Calculated properties

Formula	Theory	Remark	Shortest bond from adsorbate Ru to surface Al [Å]	Shortest bond from adsorbate Ru to surface Ru [Å]	Shortest bond from adsorbate P to surface Ru [Å]	Shortest bond from adsorbate H to surface Ru [Å]	Longest Ru-P bond length within the adsorbate [Å]	Longest F-P bond length within the adsorbate [Å]
RuH(PF3)2 adsorbed on Al/Ru-terminated RuAl(110)	rev-vdW-DF2	some starts fell apart, so it may be short-lived	2.41	2.69	2.16	1.89	2.81	1.65